First-principles data

compound & symmetry & system & method & remark & result \\
\hline
H_i in a-InGaZnO4 & - & -1 charge, hydroxyl H on an O linked to Ga at 1.91, 2.12 Å, next O at 2.15 Å from H & r2SCAN meta-GGA & a learned potential made the glass; this method's wavenumbers just missed their lab check & harmonic O-H stretch wavenumber 3692 cm-1; O-H bond length 0.967 Å; Bader charge of H 0.58 e \\
alpha-quartz silicon dioxide & P3221 & Na_{i} defect, spin magnetic moments of 1 and 0 μB in charge states 0 and -1, respectively, metastable in charge state 0 & r2SCAN meta-GGA & one charge is never the lowest (negative U) & mass-weighted displacement ΔQ between the charge states (0/-1) 8.07 amu^½ Å; largest displacement of an atom between the charge states (0/-1) 0.61 Å \\